1. interstitial H in amorphous In-Ga-Zn oxide (In:Ga:Zn = 1:1:4), Fermi level at the conduction band minimum, against ½H2: HISS (remark: a learned potential made the glass; not checked against measurements) standard deviation over sites of the formation energy (charge +1) 0.27 eV, standard deviation over sites of the formation energy (charge -1, counting only the hydride at -1) 0.36 eV
2. oxygen vacancy in low-density amorphous InGaZnO₄ (4.75 g/cm³), Fermi level at the conduction band edge, relative to ½O₂: HSE06 (relaxed in HSE06) (remark: a learned potential made the glass; not checked against measurements) standard deviation over sites of the formation energy (charge +2) 0.66 eV, standard deviation over sites of the formation energy (charge 0) 0.50 eV
3. fluorine substituting for oxygen in amorphous indium gallium zinc oxide (In:Ga:Zn = 3:2:1), E_F = E_C, with ½F₂ and ½O₂ as reference states: r2SCAN (remark: a learned potential made the glass; not checked against measurements; some of its traps are shallow in r2SCAN, and may ionise in a larger cell) standard deviation over sites of the formation energy (charge -1) 0.59 eV
4. Cl_O in amorphous In-Zn oxide (In:Zn = 1:3), E_F = E_C, with ½Cl₂ and ½O₂ as reference states: HISS (remark: a learned potential made the glass; not checked against measurements; some sites trap no further electrons) standard deviation over sites of the formation energy (charge +1) 0.51 eV
5. F on O's site in amorphous In-Ga-Zn oxide (In:Ga:Zn = 2:1:1), Fermi level at the conduction band minimum, against ½F2 and ½O2: DD-PBE0 (remark: a learned potential made the glass; not checked against measurements; the sites that gave a value needn't be typical; some sites trap no further electrons; some of its traps are shallow in r2SCAN, and may ionise in a larger cell) standard deviation over sites of the formation energy (charge -1) 0.96 eV
6. a-In-Ga-Zn-O (In:Ga:Zn = 1:1:2) containing an O_i defect, Fermi level at the conduction band edge, relative to ½O₂: HSE06 (relaxed in HSE06) (remark: a learned potential made the glass; not checked against measurements, and a related check on crystals missed) standard deviation over sites of the formation energy (charge 0) 0.20 eV, standard deviation over sites of the formation energy (charge -1) 0.34 eV, standard deviation over sites of the formation energy (charge -2) 0.43 eV
7. O-site vacancy in 5:1 In:Zn amorphous oxide (cation atomic ratio), Fermi level at the conduction band edge, relative to ½O₂: r2SCAN (remark: a learned potential made the glass; not checked against measurements; some of its traps are shallow in r2SCAN, and may ionise in a larger cell) standard deviation over sites of the formation energy (charge 0) 0.49 eV
8. oxygen vacancy (V_O) in amorphous indium gallium zinc oxide with In:Ga:Zn = 3:1:2, Fermi level at the conduction band edge, relative to ½O₂: HISS (remark: a learned potential made the glass; not checked against measurements) standard deviation over sites of the formation energy (charge +2) 0.65 eV
9. interstitial Cl in non-crystalline In-Zn oxide of metal ratio In:Zn = 1:2, Fermi level at the conduction band edge, relative to ½Cl₂: r2SCAN (remark: a learned potential made the glass; not checked against measurements) standard deviation over sites of the formation energy (charge -1) 0.25 eV
10. interstitial Cl in amorphous In-Ga-Zn oxide (In:Ga:Zn = 1:3:6), Fermi level at the conduction band minimum, against ½Cl2: DD-PBE0 (remark: a learned potential made the glass; not checked against measurements) standard deviation over sites of the formation energy (charge -1) 0.25 eV
11. Cl_O in amorphous In-Ga oxide (In:Ga = 1:2), E_F = E_C, with ½Cl₂ and ½O₂ as reference states: HISS (remark: a learned potential made the glass; not checked against measurements) standard deviation over sites of the formation energy (charge +1) 0.79 eV
12. nitrogen substituting for oxygen in amorphous indium gallium zinc oxide (In:Ga:Zn = 3:1:1), E_F = E_C, with ½N₂ and ½O₂ as reference states: HISS (remark: a learned potential made the glass; not checked against measurements, and a related check on crystals missed; a single hole may be bound too weakly) standard deviation over sites of the formation energy (charge 0) 0.31 eV
13. single H substituting for one O in amorphous In–Zn oxide of composition In:Zn = 1:1, E_F = E_C, with ½O₂ and ½H₂ as reference states: HSE06 (relaxed in HSE06) (remark: a learned potential made the glass; not checked against measurements) standard deviation over sites of the formation energy (charge +1) 0.27 eV
14. a-In-Ga-Zn-O (In:Ga:Zn = 5:1:6) containing an H_i defect, Fermi level at the conduction band edge, relative to ½H₂: HSE06 (relaxed in HSE06) (remark: a learned potential made the glass; not checked against measurements) standard deviation over sites of the formation energy (charge +1) 0.18 eV, standard deviation over sites of the formation energy (charge -1, counting only the hydride at -1) 0.29 eV
15. a-In-Ga-Zn-O (In:Ga:Zn = 10:1:1) containing an O_i defect, Fermi level at the conduction band edge, relative to ½O₂: HISS (remark: a learned potential made the glass; not checked against measurements, and a related check on crystals missed) standard deviation over sites of the formation energy (charge 0) 0.21 eV, standard deviation over sites of the formation energy (charge -2) 0.39 eV
16. interstitial H in amorphous Ga-Zn oxide (Ga:Zn = 1:5), Fermi level at the conduction band minimum, against ½H2: HSE06 (remark: a learned potential made the glass; not checked against measurements) standard deviation over sites of the formation energy (charge +1) 0.27 eV, standard deviation over sites of the formation energy (charge -1, counting only the hydride at -1) 0.31 eV
17. interstitial H in amorphous In-Ga-Zn oxide (In:Ga:Zn = 4:1:1), Fermi level at the conduction band minimum, against ½H2: HSE06 (relaxed in HSE06) (remark: a learned potential made the glass; not checked against measurements; some of its traps are shallow in r2SCAN, and may ionise in a larger cell) standard deviation over sites of the formation energy (charge -1) 0.41 eV
18. F_O in amorphous In-Ga oxide (In:Ga = 1:1), E_F = E_C, with ½F₂ and ½O₂ as reference states: DD-PBE0 (remark: a learned potential made the glass; not checked against measurements; some sites trap no further electrons) standard deviation over sites of the formation energy (charge +1) 0.26 eV
19. N on O's site in amorphous In-Ga-Zn oxide (In:Ga:Zn = 2:2:1), Fermi level at the conduction band minimum, against ½N2 and ½O2: HSE06 (remark: a learned potential made the glass; not checked against measurements, and a related check on crystals missed; a single hole may be bound too weakly) standard deviation over sites of the formation energy (charge 0) 0.19 eV
20. hydrogen-occupied oxygen vacancy (one H) in a-In-Ga-Zn-O, metal atomic ratio In:Ga:Zn = 1:2:1, E_F = E_C, with ½O₂ and ½H₂ as reference states: r2SCAN (remark: a learned potential made the glass; not checked against measurements) standard deviation over sites of the formation energy (charge +1) 0.32 eV